First-principles data

amorphous In-Ga-Zn-O (In:Ga:Zn = 5:1:6), In atom (bonded to 6 O; 2.86 Å from the defect) at interstitial H (charge -1; as H on metal; nearest metals In at 2.1 Å, In at 2.2 Å, In at 2.2 Å, In at 2.9 Å and Zn at 2.9 Å) by r2SCAN meta-GGA (remark: such values missed their lab check, which had only other elements; a learned potential made the glass; usually not the lowest form at this charge) → C_Q(¹¹⁵In) -204 MHz, η (EFG) 0.85
AlH2Br adsorbate on Mo(110) by detailed balance with unit sticking on r2SCAN+rVV10//rev-vdW-DF2 (remark: the same calculation in rev-vdW-DF2 missed its lab check on binding energies; some starts fell apart, so it may be short-lived) → log10 of the rate constant for desorption in s⁻¹ at 200 °C -19.6, log10 of the rate constant for desorption in s⁻¹ at 300 °C -13.3, log10 of the rate constant for desorption in s⁻¹ at 400 °C -8.9